Calculated properties

1. CO adsorbed on bare amorphous HfO2, coverage 0.84 per nm², intact: r²SCAN+rVV10 (remark: one small patch, and a learned potential made the glass) shortest bond from adsorbate C to surface Hf 2.48 Å, largest change in carbon-oxygen bond length on adsorption -0.003 Å
2. a-In-Zn-O (cation ratio In:Zn = 2:1), O atom (neighbours In at 2.10 Å (which has 5 O), In at 2.13 Å (5 O), In at 2.20 Å (5 O); 2.62 Å from the defect) at an O vacancy holding one H (charge +1; as H on metal; the missing O was bonded to 4 In; nearest metals In at 2.1 Å, In at 2.2 Å, In at 2.4 Å, In at 2.8 Å and Zn at 3.7 Å): LAK on r²SCAN geometries (remark: such values missed their lab check; a learned potential made the glass; the structure isn't a minimum in HSE06) ¹⁷O quadrupole coupling constant (C_Q) 4.08 MHz, electric field gradient asymmetry parameter 0.45
3. gas-phase reaction Ir(acac)(CO)₂ + HBr → IrBr(CO)₂ + acacH, Hacac: acetylacetone (enol), acac: acetylacetonate: PW6B95-D3(BJ)//ωB97X-D3(BJ) (remark: the same calculation in ωB97M-V missed its lab check on transition metals' reaction enthalpies) ΔHr(T = 298 K) 66.0 kJ/mol
4. Pbcn-phase HfO₂ with Y substituting 6.25% of the cations, compensated by O vacancies at 1.56% of O sites, clamped to the polar phase's (001) plane at -2% biaxial strain, in its own lowest orientation, one quasi-random Hf30Y2O63 cell: r²SCAN+rVV10 (remark: not checked against measurements) calculated band gap (counting any defect levels) 3.88 eV